Computed values

Crystal & System & Method & Remark & Result \\
\hline
amorphous Al2O3 film surface with an areal OH density of 7.2/nm² & reaction [C4H7O2]* + MoCl5 → Cl* + [C4H7O2]MoCl4* at a full inhibitor layer of butanoic acid (bound by nPrCOOH + OH* → C4H7O2* + H2O; 4.5 per nm²), 1.11 nm² cell & optB88-vdW//r2SCAN+rVV10 & not checked against measurements; from a constrained structure, not a true saddle; one patch of a glass that a learned potential made; the constraint may raise the top; the slab has a lower form & apparent activation energy relative to the separated reactants 0.04 eV; barrier height measured from the adsorbed state 0.80 eV \\
the gas-phase dissociative ionization e⁻ + SiOCl(OH) → SiO(OH) + Cl⁺ + 2 e⁻ & - & CCSD(T)//ωB97X-D3(BJ) & not checked against measurements & 0 K thermochemical threshold energy 17.39 eV \\
gaseous SiClBr2 & name: dibromochlorosilyl radical & binary-encounter-Bethe (BEB) theory on Hartree-Fock orbitals with an ωB97M-V threshold & not checked against measurements & total electron-impact ionization cross section at 70 eV 13.4 Å²; total electron-impact ionization cross section at 100 eV 12.6 Å²; total electron-impact ionization cross section at 200 eV 9.50 Å²; total electron-impact ionization cross section at 500 eV 5.33 Å²; total electron-impact ionization cross section at 1000 eV 3.17 Å² \\
O-deficient site (V_O) with 2 F added, close to the a-HfO2/a-In3GaZn2O8 interface & 0.1 Å into the amorphous HfO2 from interface 1 & HSE06 hybrid DFT & one site in one model; the glass itself may hold the carrier; this method missed its lab check & +1/0 trap level above the valence band edge of amorphous In3GaZn2O8 0.36 eV \\